Computed values

Crystal; Symmetry; Theory; Bulk modulus [GPa]
calcium copper nitride (CaCuN); P4/mmm; r²SCAN+rVV10; 104